CaMg<sub>5</sub>Bi<sub>4</sub> in P-3m1 / MS1 / volume: 29.2 Å³/atom